DFT results

| crystal | symmetry | case | theory | remark | result |
|---|---|---|---|---|---|
| Ga4C | R-3m, rhombohedral | neutral Li interstitial (Li_i), supercell size: 30 atoms | DFT (PBEsol) | - | N(E) within ~0.4 eV of EF 0.240 states/eV per atom |
| HfNiSi2 | Pmn21 | (100) surface, 3.8 Å film | WC | - | work function 4.27 eV |
| TiGeSi | - | (010)-oriented film, ca. 9 Å thick, in the ordered crystal's own setting, outermost Ge sites occupied by V | DFT (PBEsol) | - | N(E) within ~0.2 eV of EF 0.779 states/eV per atom; spin polarisation near the Fermi level -8.24 %; maximum atom-resolved spin moment 0.920 μ_B |
| Ag | - | (0001)-oriented film, ca. 7 Å thick, outermost silver exchanged for cobalt | DFT (PBEsol) | - | N(E) within ~0.2 eV of EF 2.195 states/eV per atom; spin polarisation near the Fermi level -83.96 %; maximum atom-resolved spin moment 1.872 μ_B |
| Mg2ClBr3 | P2/m, monoclinic | two-dimensional crystal, 2L | HSE06@PBE | - | CBM depth below vacuum 2.16 eV |
| RuAl2 | I4/mmm, tetragonal | neutral Ru vacancy (VRu), supercell of 27 atoms, under aluminum-rich conditions | DFT (r2SCAN) | doubtful | ΔEf 0.96 eV |
| (11-20)-oriented Ga2CS surface | R3m, rhombohedral | 5.3 Å slab | DFT (PBE) | - | average distance from each atom to its closest neighbor 2.077 angstrom; film thickness t from the outermost nuclear positions 3.902 angstrom; minimum interatomic distance 1.946 angstrom |
| Hf4CN | Cmmm, orthorhombic | - | DFT (PBE) | - | bulk modulus B 185 GPa |
| (1 1 0)-oriented TaNbC2 surface | P4/mmm, tetragonal | 4.4 Å slab | DFT (LDA) | - | surface formation energy 2.09 J/m^2 |
| (0 1 0)-oriented GeSi2N4 surface | P2_1/m, monoclinic | 4.4 Å slab | rev-vdW-DF2 | doubtful: it includes the strain energy of another functional's geometry | surface formation energy 2.80 J/m^2 |
| MgZn3O4 | P3m1, trigonal | neutral Zn vacancy (VZn) (site 2 of 3), 32-atom cell, chemical potentials of the pure elements | DFT (PBE) | - | ΔEf 5.29 eV |
| PbSiC2 | R3m | - | DFT (PBEsol) | - | formation energy per atom 0.81 eV per atom |